Within r²SCAN, Na2ScRhSi4O12 (space group P2/c) is found to have a density of 3.75 g/cm³, a decomposition energy ΔE_d (compound minus competing phases) of 5 meV per atom and an E_coh per atom of 5.97 eV atom⁻¹.